* Si0.75Ge0.25(001) 2×1, H-covered, strained to Si, −1.0%, reaction H* + H* → H2(g) (recombinative desorption) at the two atoms of one dimer (Si-H and Si-H), surface cell area 2.36 nm²: r2SCAN+rVV10 (remark: not checked against measurements; one random arrangement of the alloy) ΔE to the non-interacting products (reaction energy) 2.18 eV, pre-desorption reaction energy (to adsorbed products) 2.14 eV, energy of desorption of the gaseous product 0.05 eV
* 2H-phase MoS2 (P63/mmc) with 4.17% Nb-for-Mo substitution (dopant concentration 7.7×10²⁰ cm⁻³), layered bulk, periodic dopants (q = 0), undoped r2SCAN+rVV10 cell, w/o SOC: r2SCAN on r2SCAN+rVV10 geometries (remark: not checked against measurements) ratio of doped to pristine band group velocity at the Fermi level, with supercell folding corrected for 0.97, spectral weight retained by the unfolded band at EF 89 %, Nb band character at EF 5.3 %, pre-doping band weight on the replaced atom at EF 2.9 %
* surface dissociation step CH3CH(CH3)CH3* + * → CH3CH(CH2)CH3* + H* on Al/Rh-terminated RhAl(110): r2SCAN+rVV10//rev-vdW-DF2 (remark: not checked against measurements) energy of reaction with all species adsorbed separately 0.35 eV
* splitting of CH3NCN* into CH3N* and CN* on the CoSi2(111) surface with silicon as the outermost layer: RPBE//rev-vdW-DF2 (remark: not checked against measurements) energy of reaction with all species adsorbed separately 0.53 eV
* 4H-CSi, substitutional B on the C site, 4H polytype, charge 0, spin 1/2, on the quasi-cubic site of C, about C1 symmetry, nucleus: Si with 3 C at 1.87 to 1.90 Å and 1 B at 1.99 Å, 1.99 Å from the atom with the most spin: DD-PBE0 on HSE06 geometries integrated spin magnetization in the atom's Voronoi volume 0.085 electrons
* gaseous FeBr2(CO)2, name: dibromodicarbonyliron: ωB97M-V without VV10//ωB97X-D3(BJ) (remark: not checked against measurements) rotationally averaged electronic polarisability in the static limit 15.3 Å³
* bare Co(0001) vs. methylated a-SiO2 as a SiOCH model (2.8 nm⁻² Si-CH3, 1.4 nm⁻² OH), initial uptake of bis(ethylcyclopentadienyl)ruthenium after the inhibitor (dimethylamino)trimethylsilane (100 Pa; a full layer wherever it stays), precursor partial pressure 10 Pa: transition-state theory on rev-vdW-DF2//r2SCAN+rVV10 (no better than guessing on published processes) (remark: this method missed its lab check on sticking probabilities; first steps on ideal surfaces, not a film's selectivity; one patch of a glass that a learned potential made; the slab may have a lower form; this approach missed its lab check on selectivity; uptake on Co(0001) may be too high) lg of the substrate-to-substrate uptake rate ratio, Co(0001) divided by SiOCH, T = 150 °C 21.0, lg of the substrate-to-substrate uptake rate ratio, Co(0001) divided by SiOCH, T = 250 °C 22.2, lg of the substrate-to-substrate uptake rate ratio, Co(0001) divided by SiOCH, T = 350 °C 18.0
* amorphous In-Zn oxide (In:Zn = 2:1), O atom (bonded to 3 In and 1 Zn; 3.28 Å from the defect) at interstitial H (charge +1; as a hydroxyl; nearest metals In at 2.6 Å, Zn at 2.6 Å, In at 2.7 Å, In at 3.1 Å and In at 3.2 Å): r²SCAN (remark: not checked against measurements; a learned potential made the glass; includes a lasting rearrangement of the glass; without the cell's charged background, about 0.2 eV higher per unit of positive charge; with the core hole its sign may differ) initial-state contribution to the O 1s binding energy shift from the average over O atoms in the defect-free film 0.91 eV, initial-state ΔBE(O 1s) vs. the same atom without the defect 0.12 eV
* clean Mo(110) surface, reaction MoCl5 → MoCl4* + Cl* at a full inhibitor layer of (dimethylamino)trimethylsilane (bound by SiMe3(NMe2) → SiC5H14N* + ½ H2; 2.0 per nm²), less one molecule per cell,, 1.54 nm² surface unit cell: optB88-vdW//r2SCAN+rVV10 (remark: not checked against measurements) reaction energy from the separated reactants to the adsorbed products -6.82 eV
* H_i point defect near the interface of a-HfO2 on a-InGaZnO4, site in a-HfO2 at 3.3 Å from interface no. 2, bound to 1 O in the +1 state and to 1 Hf plus 1 In in the -1 state: r²SCAN (remark: one site in one model; shallow levels aren't counted) charge state stable throughout the band gap of amorphous InGaZnO4 1 e
* amorphous SiO2 film surface with an areal OH density of 4.1/nm², reaction O-[C5H13O2Si]* + HfCl4 → O-HfCl3* + [C5H13O2Si]Cl at a full inhibitor layer of trimethoxy(propyl)silane (bound by Si(nPr)(OMe)3 + H* → SiC5H13O2* + CH4O; 2.8 per nm²), less one molecule per cell,, 1.45 nm² surface unit cell: r2SCAN+rVV10 (remark: not checked against measurements; one patch of a glass that a learned potential made; the separated products may be too high; the slab has a lower form) reaction energy between isolated reactants and isolated products -0.08 eV
* the aqueous cleavage of the Ge-Si bond of Ge(OH)2F-SiH3 (a cluster model of SiGe) by HF2⁻, 3 further explicit waters, etchant at 1 mol/L, associative path: ωB97M-V/C-PCM//B3LYP-D4 (remark: this method missed its lab check; the change with temperature is unreliable; B3LYP-D4 and ωB97M-V disagree, so the saddle may be misplaced; ωB97M-V's barriers for Ge and SiGe are far above those from measured etch rates) decadic logarithm of the Eyring–Polanyi rate per bond in s⁻¹ at 80 °C with etchant at 1 mol dm⁻³ -10.1